{"formula": "electron-induced loss of a singly charged hydrogen cation from gas-phase C2H6 leaving neutral C2H5 and 2 free electrons", "case": "parent molecule: ethane", "xc": "r²SCAN-D4//ωB97X-D3(BJ)", "thermochemical threshold E_th(0 K) [eV]": 17.65}
{"formula": "the gas-phase dissociative ionization e⁻ + Hf(NMe2)2(OH) → Hf(NMe2)(OH)⁺ + NMe2 + 2 e⁻", "xc": "r²SCAN-D4//ωB97X-D3(BJ)", "remark": "not checked against measurements", "thermochemical threshold E_th(0 K) [eV]": 9.66}
{"formula": "gas-phase dissociative ionization e⁻ + Mo(CO)4(PMe3) → Mo(CO)4 + PMe3⁺ + 2 e⁻", "xc": "r²SCAN-D4//ωB97X-D3(BJ)", "remark": "not checked against measurements", "thermochemical threshold E_th(0 K) [eV]": 9.39}
{"formula": "polar dissociation of an isolated ReOBr molecule to ReO⁺ and Br⁻ by electron impact", "xc": "PBE0-D3(BJ)//ωB97X-D3(BJ)", "remark": "not checked against measurements; a ground state's spin is unsure", "thermochemical threshold E_th(0 K) [eV]": 9.28}
{"formula": "the gas-phase dissociative ionization e⁻ + Sb(vinyl)Cl2 → SbCl2⁺ + C2H3 + 2 e⁻", "xc": "ωB97M-V//ωB97X-D3(BJ)", "remark": "not checked against measurements", "thermochemical threshold E_th(0 K) [eV]": 11.14}
{"formula": "gas-phase dissociative ionization e⁻ + ZrF4(NCMe) → ZrF3(NCMe) + F⁺ + 2 e⁻", "case": "NCMe: acetonitrile", "xc": "B2GP-PLYP-D3(BJ)//ωB97X-D3(BJ)", "remark": "not checked against measurements", "thermochemical threshold E_th(0 K) [eV]": 24.11}
{"formula": "the gas-phase ion-pair formation e⁻ + RhCp → Rh⁺ + Cp⁻ + e⁻", "xc": "CCSD(T)//ωB97X-D3(BJ)", "remark": "not checked against measurements; an atom's spin-orbit lowering may be too small", "thermochemical threshold E_th(0 K) [eV]": 8.93}
{"formula": "gas-phase ion-pair formation e⁻ + RuMeCl → RuMe⁺ + Cl⁻ + e⁻", "xc": "B2GP-PLYP-D3(BJ)//ωB97X-D3(BJ)", "remark": "not checked against measurements; a ground state's spin is unsure", "thermochemical threshold E_th(0 K) [eV]": 7.55}
{"formula": "gas-phase dissociative ionization e⁻ + GaH2(OMe) → GaH(OMe)⁺ + H + 2 e⁻", "xc": "ωB97M-V//ωB97X-D3(BJ)", "remark": "not checked against measurements", "thermochemical threshold E_th(0 K) [eV]": 10.42}
{"formula": "polar dissociation of an isolated SeOF molecule to SeF⁺ and O⁻ by electron impact", "xc": "PBE0-D3(BJ)//ωB97X-D3(BJ)", "remark": "not checked against measurements", "thermochemical threshold E_th(0 K) [eV]": 12.75}
{"formula": "the gas-phase dissociative ionization e⁻ + PCl2(OiPr) → PCl2 + OiPr⁺ (rearranged) + 2 e⁻", "xc": "B2GP-PLYP-D3(BJ)//ωB97X-D3(BJ)", "remark": "not checked against measurements", "thermochemical threshold E_th(0 K) [eV]": 9.43}
{"formula": "loss of Br⁻ from InBr2I on gas-phase electron attachment to leave neutral InBrI", "xc": "r²SCAN-D4//ωB97X-D3(BJ)", "remark": "not checked against measurements", "thermochemical threshold E_th(0 K) [eV]": -0.23}
{"formula": "dissociative ionization of gaseous HfCl by electron impact to form Hf⁺ + Cl + 2 e⁻", "xc": "PBE0-D3(BJ)//ωB97X-D3(BJ)", "remark": "not checked against measurements; includes a large, rough spin-orbit shift; an atom's spin-orbit lowering may be too small", "thermochemical threshold E_th(0 K) [eV]": 11.62}
{"formula": "ZrO⁻ formation by electron attachment to gas-phase ZrOCl with loss of a neutral chlorine atom", "xc": "B2GP-PLYP-D3(BJ)//ωB97X-D3(BJ)", "remark": "not checked against measurements", "thermochemical threshold E_th(0 K) [eV]": 3.78}
{"formula": "gas-phase ion-pair formation e⁻ + Al(NEt2)2 → Al(NEt2)⁺ + NEt2⁻ + e⁻", "xc": "B2GP-PLYP-D3(BJ)//ωB97X-D3(BJ)", "remark": "not checked against measurements", "thermochemical threshold E_th(0 K) [eV]": 8.88}
{"formula": "the gas-phase dissociative electron attachment e⁻ + CHFBrI → CHFBr⁻ + I", "xc": "PBE0-D3(BJ)//ωB97X-D3(BJ)", "remark": "not checked against measurements", "thermochemical threshold E_th(0 K) [eV]": 0.87}
{"formula": "gas-phase dissociative electron attachment e⁻ + GaMe(CF3) → Ga(CF3)⁻ + CH3", "xc": "B2GP-PLYP-D3(BJ)//ωB97X-D3(BJ)", "remark": "not checked against measurements", "thermochemical threshold E_th(0 K) [eV]": 0.70}
{"formula": "gas-phase ion-pair production with cation rearrangement (e⁻ + CF3CH2CHF2 → CHF2CH2⁺ + CF3⁻ + e⁻)", "case": "parent molecule: 1,1,1,3,3-pentafluoropropane", "xc": "B2GP-PLYP-D3(BJ)//ωB97X-D3(BJ)", "remark": "not checked against measurements", "thermochemical threshold E_th(0 K) [eV]": 10.06}
{"formula": "the gas-phase dissociative ionization e⁻ + Ti(C5Me5)(OMe)2 → Ti(C5Me5)(OMe) + OCH3⁺ (rearranged) + 2 e⁻", "xc": "r²SCAN-D4//ωB97X-D3(BJ)", "remark": "not checked against measurements", "thermochemical threshold E_th(0 K) [eV]": 11.89}
{"formula": "gas-phase dissociative electron attachment e⁻ + SbH2(SMe) → SbH(SMe) + H⁻", "xc": "r²SCAN-D4//ωB97X-D3(BJ)", "remark": "not checked against measurements", "thermochemical threshold E_th(0 K) [eV]": 1.88}
{"formula": "the gas-phase dissociative ionization e⁻ + WF2Cl → WFCl + F⁺ + 2 e⁻", "xc": "ωB97M-V//ωB97X-D3(BJ)", "remark": "not checked against measurements; a ground state's spin is unsure", "thermochemical threshold E_th(0 K) [eV]": 22.79}
{"formula": "gas-phase dissociative ionization e⁻ + WCp → W⁺ + Cp + 2 e⁻", "xc": "B2GP-PLYP-D3(BJ)//ωB97X-D3(BJ)", "remark": "not checked against measurements; a ground state's spin is unsure; a structure keeps a stray imaginary mode", "thermochemical threshold E_th(0 K) [eV]": 11.32}
{"formula": "gas-phase dissociative electron attachment e⁻ + Rh(EtCp)(C2H4) → Rh(EtCp)⁻ + C2H4", "xc": "B2GP-PLYP-D3(BJ)//ωB97X-D3(BJ)", "remark": "not checked against measurements", "thermochemical threshold E_th(0 K) [eV]": 1.64}
{"formula": "gas-phase dipolar dissociation e⁻ + Ru(C2H4)(CO)2 → Ru(CO)2⁻ + C2H4⁺ + e⁻", "xc": "B2GP-PLYP-D3(BJ)//ωB97X-D3(BJ)", "remark": "not checked against measurements", "thermochemical threshold E_th(0 K) [eV]": 10.55}
{"formula": "the gas-phase dissociative ionization e⁻ + RhH(CO)2 → RhH(CO) + CO⁺ + 2 e⁻", "xc": "CCSD(T)//ωB97X-D3(BJ)", "remark": "not checked against measurements", "thermochemical threshold E_th(0 K) [eV]": 15.58}
{"formula": "gas-phase dissociative electron attachment e⁻ + AlH2Ph → AlHPh + H⁻", "xc": "ωB97M-V//ωB97X-D3(BJ)", "remark": "not checked against measurements", "thermochemical threshold E_th(0 K) [eV]": 2.94}
{"formula": "the gas-phase dissociative electron attachment e⁻ + [CuF]2 → CuF⁻ + CuF", "xc": "ωB97M-V//ωB97X-D3(BJ)", "remark": "not checked against measurements", "thermochemical threshold E_th(0 K) [eV]": 0.58}
{"formula": "the gas-phase ion-pair formation e⁻ + Al(iPr)Cl2 → AlCl2⁻ + iPr⁺ + e⁻", "xc": "ωB97M-V//ωB97X-D3(BJ)", "remark": "not checked against measurements", "thermochemical threshold E_th(0 K) [eV]": 8.01}
{"formula": "electron-impact ion-pair formation from gas-phase IrCl(PF3) yielding IrCl⁺ and PF3⁻", "xc": "B2GP-PLYP-D3(BJ)//ωB97X-D3(BJ)", "remark": "not checked against measurements", "thermochemical threshold E_th(0 K) [eV]": 11.98}
{"formula": "polar dissociation of an isolated ReOF5 molecule to ReF5⁺ and O⁻ by electron impact", "xc": "ωB97M-V//ωB97X-D3(BJ)", "remark": "not checked against measurements", "thermochemical threshold E_th(0 K) [eV]": 13.54}
{"formula": "gas-phase dissociative ionization e⁻ + ZnCl(OEt) → Zn(OEt)⁺ + Cl + 2 e⁻", "xc": "ωB97M-V//ωB97X-D3(BJ)", "remark": "not checked against measurements", "thermochemical threshold E_th(0 K) [eV]": 12.66}
{"formula": "gas-phase EI fragmentation pathway C2H3Cl + e⁻ → [CHCl]⁺ + CH2 + 2e⁻", "case": "parent molecule: chloroethylene", "xc": "PBE0-D3(BJ)//ωB97X-D3(BJ)", "thermochemical threshold E_th(0 K) [eV]": 16.07}